Sc5Au2 [Ibam]; r²SCAN; magnetic moment per atom: 0.1 Bohr magnetons per atom
NiTe2Y [No. 10]; HSE06; computed energy gap: 0.0 eV
C4H4Cl6Ga2N2 [P21/c]; r²SCAN+rVV10; E_f: -0.7 eV/atom
MgPt2Sc3 [No. 123]; r²SCAN; wavelength of the reflectance dip: 400 nm; dip reflectance: 27 %
Al4Na2O16Si4Sr [No. 45]; r²SCAN; energy above hull (E_hull): 0.0 meV per atom; cohesive energy Ec: 6.18 eV/atom; calculated density: 2.91 g cm⁻³ [observed: density 2.95 g/cm³ (stronalsite, minor Ba present, specific gravity)]
Ba4As2P [I-42d]; r²SCAN+rVV10; saturation magnetisation μ_0M_s: 0.028 T; spin polarization P at the Fermi energy: -36 %
CaZn8 [No. 139]; r²SCAN; zinc 3d occupation number per atom: 10; occupied Zn 3d band center relative to the Fermi level: -7.60 eV
TlNpPuO6 [C2/m]; r²SCAN+U; Pu magnetic moment: 2.72 Bohr magnetons